Q: What does r²SCAN give for W₃TaLiSi₈N₁₆ [R3m]?
A: The mass density is 6.28 g/cm3, the formation energy ΔEcp relative to the most competing phases is 54 meV atom⁻¹ and the cohesive energy Ec is 6.20 eV per atom.

Task: estimate the r²SCAN result for NiSi₅P₄ [I-4].
Answer: mass density 3.01 g/cm3, formation energy ΔEcp relative to the most competing phases 13 meV atom⁻¹ and cohesive energy Ec 4.39 eV per atom

Q: What does r²SCAN give for Rh4Be3Al [Im-3m]?
A: The mass density is 8.55 g/cm3, the formation energy ΔEcp relative to the most competing phases is 27 meV atom⁻¹, the cohesive energy Ec is 5.35 eV per atom and the density of states at the Fermi level is 0.32 per eV per atom.

Q: What does r²SCAN give for NiVH₃ [Cmcm]?
A: The mass density is 5.53 g/cm3, the formation energy ΔEcp relative to the most competing phases is 61 meV atom⁻¹, the cohesive energy Ec is 3.37 eV per atom and the density of states at the Fermi level is 0.38 per eV per atom.

Q: What does r²SCAN give for Cs2Sc(HPO3)2Cl [P-3]?
A: The mass density is 3.24 g/cm3 and the cohesive energy Ec is 4.83 eV per atom.

Q: What does r²SCAN give for Nb3Re4Al2 [I4/mmm]?
A: The mass density is 12.75 g/cm3, the formation energy ΔEcp relative to the most competing phases is 4 meV atom⁻¹, the cohesive energy Ec is 6.66 eV per atom and the density of states at the Fermi level is 0.57 per eV per atom.

Task: estimate the r²SCAN+rVV10 result for AlTlO₂ [R32].
Answer: mass density 7.48 g/cm3, formation energy ΔEcp relative to the most competing phases -2 meV atom⁻¹ and cohesive energy Ec 5.31 eV per atom

Q: What does r²SCAN give for Zn₃Ag₈Si₂ [I-43m]?
A: The mass density is 8.71 g/cm3, the formation energy ΔEcp relative to the most competing phases is 152 meV atom⁻¹, the cohesive energy Ec is 2.70 eV per atom and the density of states at the Fermi level is 0.30 per eV per atom.

Task: estimate the r²SCAN result for Nb₃TiSr₄O₁₂ [P4/mmm].
Answer: mass density 5.60 g/cm3, formation energy ΔEcp relative to the most competing phases 4 meV atom⁻¹, cohesive energy Ec 6.45 eV per atom and density of states at the Fermi level 0.23 per eV per atom

Q: What does r²SCAN+U give for PtNi₆O₈ [Fm-3m]?
A: The mass density is 7.51 g/cm3 and the formation energy ΔEcp relative to the most competing phases is 14 meV atom⁻¹.

Q: What does r²SCAN give for Ca6LaPt3 [P63mc]?
A: The mass density is 5.42 g/cm3, the formation energy ΔEcp relative to the most competing phases is 25 meV atom⁻¹, the cohesive energy Ec is 4.11 eV per atom and the density of states at the Fermi level is 0.53 per eV per atom.

Task: estimate the r²SCAN result for Al₃Ga₈TlO₁₇ [R3m] (ISPIN = 1).
Answer: mass density 5.49 g/cm3 and cohesive energy Ec 5.22 eV per atom

Task: estimate the r²SCAN result for SrGa2 [P6/mmm].
Answer: mass density 4.90 g/cm3, cohesive energy Ec 3.09 eV per atom and density of states at the Fermi level 0.385 per eV per atom

Q: What does r²SCAN+U give for Cu3MoO6 [Pa-3]?
A: The mass density is 5.43 g/cm3 and the formation energy ΔEcp relative to the most competing phases is 18 meV atom⁻¹.

In the lab, MnNb2O6 (Pbcn) shows a density of 5.27 g/cm³ (columbite, X-ray density).
Q: What does r²SCAN+U give for MnNb2O6 [Pbcn]?
A: The mass density is 5.26 g/cm3 and the formation energy ΔEcp relative to the most competing phases is -59 meV atom⁻¹.

Task: estimate the r²SCAN result for MoBO₃ [P6₃22].
Answer: mass density 5.06 g/cm3 and cohesive energy Ec 6.17 eV per atom

Task: estimate the r²SCAN+D4 result for SbTe [R-3m].
Answer: mass density 6.78 g/cm3, formation energy ΔEcp relative to the most competing phases 141 meV atom⁻¹ and density of states at the Fermi level 0.54 per eV per atom

In experiments on Ta2C (P-3m1), the density is 15.04 g/cm³ (X-ray). In experiments on Ta2C (hexagonal), the cohesive energy is 8.58 eV per atom (atomization energy from thermochemical data at 298 K).
Q: What does r²SCAN give for alpha-Ta₂C [P-3m1]?
A: The mass density is 14.99 g/cm3, the cohesive energy Ec is 8.54 eV per atom and the density of states at the Fermi level is 0.209 per eV per atom.

Task: estimate the r²SCAN result for InZn₁₆Y₂ [R3m].
Answer: mass density 7.34 g/cm3, formation energy ΔEcp relative to the most competing phases 8 meV atom⁻¹, cohesive energy Ec 2.06 eV per atom and density of states at the Fermi level 0.18 per eV per atom

Q: What does r²SCAN give for BiIn₂Tl [P4/mmm]?
A: The mass density is 9.11 g/cm3, the cohesive energy Ec is 2.26 eV per atom and the density of states at the Fermi level is 0.456 per eV per atom.

Q: What does r²SCAN+U give for MnNi₄O₅ [I4/m]?
A: The mass density is 6.47 g/cm3 and the formation energy ΔEcp relative to the most competing phases is 13 meV atom⁻¹.

Q: What does r²SCAN+rVV10 give for Pb10Hf3Sn7O30 [R3]?
A: The mass density is 7.93 g/cm3, the formation energy ΔEcp relative to the most competing phases is 62 meV atom⁻¹ and the cohesive energy Ec is 5.19 eV per atom.

Q: What does r²SCAN+rVV10 give for P4O6Se [P21/c]?
A: The mass density is 2.82 g/cm3, the formation energy ΔEcp relative to the most competing phases is 149 meV atom⁻¹ and the cohesive energy Ec is 4.61 eV per atom.

In the lab, Cd3Cs2Te4 (phase not stated) shows a density of 5.54 g/cm³.
Q: What does r²SCAN+rVV10 give for Cd₃Cs₂Te₄ [Ibam]?
A: The mass density is 5.42 g/cm3, the formation energy ΔEcp relative to the most competing phases is -35 meV atom⁻¹ and the cohesive energy Ec is 2.60 eV per atom.